Calculated properties

optB88-vdW//rev-vdW-DF2 run on the reaction 2 AlH3(N(CH3)3)(g) + NiCp(NO)(g) → NiAl(s) + AlCp(g) + 2 N(CH3)3(g) + 1/2 H2(g) + NH3(g) + H2O(g) (remark: this method missed its lab check, putting depositions too far uphill) finished: E_elec(products) − E_elec(reactants) = -3.40 eV, Gibbs reaction energy at 200 °C, all gases at 1 bar each = -4.71 eV, Gibbs reaction energy at 300 °C, all gases at 1 bar each = -5.04 eV, Gibbs reaction energy at 400 °C, all gases at 1 bar each = -5.37 eV
rev-vdW-DF2 run on overall reaction 5 TiF4(g) + 13 SiH3CH3(g) → Ti5Si3(s) + 10 SiH2F2(g) + 3 H2(g) + 13 CH4(g) (remark: this method missed its lab check, putting depositions too far uphill) finished: E_elec(products) − E_elec(reactants) = -6.22 eV, Gibbs reaction energy at 200 °C, all gases at 1 bar each = -9.07 eV, Gibbs reaction energy at 300 °C, all gases at 1 bar each = -9.80 eV, Gibbs reaction energy at 400 °C, all gases at 1 bar each = -10.54 eV
optB88-vdW//rev-vdW-DF2 run on the reaction WOCl4(g) + 1/2 CH3CH(CH3)OH(g) → W(s) + 3/2 CO(g) + 4 HCl(g) (remark: this method missed its lab check, putting depositions too far uphill) finished: E_elec(products) − E_elec(reactants) = 4.60 eV, Gibbs reaction energy at 200 °C, all gases at 1 bar each = 1.45 eV, Gibbs reaction energy at 300 °C, all gases at 1 bar each = 0.90 eV, Gibbs reaction energy at 400 °C, all gases at 1 bar each = 0.34 eV
rev-vdW-DF2 run on the reaction 1/2 [Cu(iPr-amd)]2(g) + 7/6 AlI3(g) → Cu(s) + 7/6 AlI(g) + CH3CH(CH3)NCHCH3(g) + 2/3 CH2CCH2(g) + HCN(g) + 7/3 HI(g), iPr-amd: N,N'-diisopropylacetamidinate (remark: this method missed its lab check, putting depositions too far uphill) finished: E_elec(products) − E_elec(reactants) = 7.23 eV, Gibbs reaction energy at 200 °C, all gases at 1 bar each = 3.24 eV, Gibbs reaction energy at 300 °C, all gases at 1 bar each = 2.52 eV, Gibbs reaction energy at 400 °C, all gases at 1 bar each = 1.81 eV
r²SCAN+rVV10//rev-vdW-DF2 run on reaction Cu(P(CH3)3)Cp(g) + 2 [AlH(CH3)2]2(g) → CuAl(s) + Al(CH3)2Cp(g) + 2 Al(CH3)3(g) + P(CH3)3(g) + 2 H2(g) (remark: this method missed its lab check, putting depositions too far uphill) finished: E_elec(products) − E_elec(reactants) = 0.35 eV, Gibbs reaction energy at 200 °C, all gases at 1 bar each = -1.77 eV, Gibbs reaction energy at 300 °C, all gases at 1 bar each = -2.17 eV, Gibbs reaction energy at 400 °C, all gases at 1 bar each = -2.58 eV
rev-vdW-DF2 run on the reaction TiCpCl3(g) + SiCl4(g) + 4 H2(g) → TiSi(s) + CpH(g) + 7 HCl(g) (remark: this method missed its lab check, putting depositions too far uphill) finished: E_elec(products) − E_elec(reactants) = 6.26 eV, Gibbs reaction energy at 200 °C, all gases at 1 bar each = 4.74 eV, Gibbs reaction energy at 300 °C, all gases at 1 bar each = 4.42 eV, Gibbs reaction energy at 400 °C, all gases at 1 bar each = 4.10 eV
optB88-vdW//rev-vdW-DF2 run on the reaction IrCp(CO)2(g) + 11/4 O3(g) → Ir(s) + 3/4 CpH(g) + 5/4 CO2(g) + 2 CO(g) + 11/4 O2(g) + 1/4 H2O(g) (remark: this method missed its lab check, putting depositions too far uphill) finished: E_elec(products) − E_elec(reactants) = -8.35 eV, Gibbs reaction energy at 200 °C, all gases at 1 bar each = -10.64 eV, Gibbs reaction energy at 300 °C, all gases at 1 bar each = -11.10 eV, Gibbs reaction energy at 400 °C, all gases at 1 bar each = -11.56 eV
RPBE//rev-vdW-DF2 run on reaction 2 Ti(N(CH3)2)2Cl2(g) + 2 SiH4(g) → TiSi2(s) + TiCl4(g) + 4 CH3NCH2(g) + 6 H2(g) (remark: this method missed its lab check, putting depositions too far uphill) finished: E_elec(products) − E_elec(reactants) = 4.96 eV, Gibbs reaction energy at 200 °C, all gases at 1 bar each = -0.04 eV, Gibbs reaction energy at 300 °C, all gases at 1 bar each = -0.90 eV, Gibbs reaction energy at 400 °C, all gases at 1 bar each = -1.78 eV
optB88-vdW//rev-vdW-DF2 run on reaction 1/11 Mo5Si3(s) + MoI4(g) → 16/11 MoI2(s) + 3/11 SiI4(g) (remark: this method missed its lab check, putting depositions too far uphill) finished: E_elec(products) − E_elec(reactants) = -2.21 eV, Gibbs reaction energy at 200 °C, all gases at 1 bar each = -1.30 eV, Gibbs reaction energy at 300 °C, all gases at 1 bar each = -1.12 eV, Gibbs reaction energy at 400 °C, all gases at 1 bar each = -0.95 eV
r²SCAN+rVV10//rev-vdW-DF2 run on reaction 5/2 AlH3(N(CH3)3)(g) + 1/4 [CuCl]4(g) → CuAl2(s) + 1/2 AlHCl2(g) + 5/2 N(CH3)3(g) + 7/2 H2(g) (remark: this method missed its lab check, putting depositions too far uphill) finished: E_elec(products) − E_elec(reactants) = -1.46 eV, Gibbs reaction energy at 200 °C, all gases at 1 bar each = -3.74 eV, Gibbs reaction energy at 300 °C, all gases at 1 bar each = -4.17 eV, Gibbs reaction energy at 400 °C, all gases at 1 bar each = -4.62 eV
r²SCAN+rVV10//rev-vdW-DF2 run on the reaction Mo(N(CH3)2)4(g) + 2 SiH3CH3(g) → MoSi2(s) + 4 CH3NCH2(g) + 5 H2(g) + 2 CH3(g) (remark: this method missed its lab check, putting depositions too far uphill) finished: E_elec(products) − E_elec(reactants) = 6.06 eV, Gibbs reaction energy at 200 °C, all gases at 1 bar each = -0.08 eV, Gibbs reaction energy at 300 °C, all gases at 1 bar each = -1.15 eV, Gibbs reaction energy at 400 °C, all gases at 1 bar each = -2.24 eV
optB88-vdW//rev-vdW-DF2 run on the reaction HfCpCl3(g) + Si2H6(g) → HfSi(s) + cyclo[CH(SiH3)CHCHCHCH](g) + 3 HCl(g) (remark: this method missed its lab check, putting depositions too far uphill) finished: E_elec(products) − E_elec(reactants) = 4.01 eV, Gibbs reaction energy at 200 °C, all gases at 1 bar each = 2.84 eV, Gibbs reaction energy at 300 °C, all gases at 1 bar each = 2.61 eV, Gibbs reaction energy at 400 °C, all gases at 1 bar each = 2.38 eV
RPBE//rev-vdW-DF2 run on the reaction CoH(PF3)4(g) + Si2H6(g) → CoSi2(s) + 4 PF3(g) + 7/2 H2(g) (remark: this method missed its lab check, putting depositions too far uphill) finished: E_elec(products) − E_elec(reactants) = 0.06 eV, Gibbs reaction energy at 200 °C, all gases at 1 bar each = -3.84 eV, Gibbs reaction energy at 300 °C, all gases at 1 bar each = -4.56 eV, Gibbs reaction energy at 400 °C, all gases at 1 bar each = -5.29 eV
rev-vdW-DF2 run on reaction Pt(acac)2(g) + 23 O3(g) → Pt(s) + 10 CO2(g) + 23 O2(g) + 7 H2O(g), acac: acetylacetonate (remark: this method missed its lab check, putting depositions too far uphill) finished: E_elec(products) − E_elec(reactants) = -78.39 eV, Gibbs reaction energy at 200 °C, all gases at 1 bar each = -89.14 eV, Gibbs reaction energy at 300 °C, all gases at 1 bar each = -91.44 eV, Gibbs reaction energy at 400 °C, all gases at 1 bar each = -93.68 eV
optB88-vdW//rev-vdW-DF2 run on reaction 22 HfSi(s) + Hf(N(CH3)2)4(g) → 11 HfSi2(s) + 8 HfC(s) + 4 HfN(s) + 12 H2(g) (remark: this method missed its lab check, putting depositions too far uphill) finished: E_elec(products) − E_elec(reactants) = -9.53 eV, Gibbs reaction energy at 200 °C, all gases at 1 bar each = -18.18 eV, Gibbs reaction energy at 300 °C, all gases at 1 bar each = -19.36 eV, Gibbs reaction energy at 400 °C, all gases at 1 bar each = -20.61 eV
RPBE//rev-vdW-DF2 run on reaction MoCp(CO)2(NO)(g) + 3/2 HCHO(g) → Mo(s) + 3/2 C2H2(g) + HCN(g) + 9/2 CO(g) + 2 H2(g) (remark: this method missed its lab check, putting depositions too far uphill) finished: E_elec(products) − E_elec(reactants) = 6.19 eV, Gibbs reaction energy at 200 °C, all gases at 1 bar each = 0.91 eV, Gibbs reaction energy at 300 °C, all gases at 1 bar each = -0.04 eV, Gibbs reaction energy at 400 °C, all gases at 1 bar each = -0.99 eV
optB88-vdW//rev-vdW-DF2 run on reaction Ru(Me-amd)2(CO)2(g) + 1/2 CH3OH(g) → Ru(s) + 4 HCN(g) + 5/2 CO(g) + 4 CH4(g), Me-amd: N,N'-dimethylacetamidinate (remark: this method missed its lab check, putting depositions too far uphill) finished: E_elec(products) − E_elec(reactants) = 5.71 eV, Gibbs reaction energy at 200 °C, all gases at 1 bar each = -1.34 eV, Gibbs reaction energy at 300 °C, all gases at 1 bar each = -2.64 eV, Gibbs reaction energy at 400 °C, all gases at 1 bar each = -3.93 eV
rev-vdW-DF2 run on reaction 4 Ti(CH3)Cl3(g) → Ti(s) + 3 TiCl4(g) + 4 CH3(g) (remark: this method missed its lab check, putting depositions too far uphill) finished: E_elec(products) − E_elec(reactants) = 7.17 eV, Gibbs reaction energy at 200 °C, all gases at 1 bar each = 5.09 eV, Gibbs reaction energy at 300 °C, all gases at 1 bar each = 4.72 eV, Gibbs reaction energy at 400 °C, all gases at 1 bar each = 4.36 eV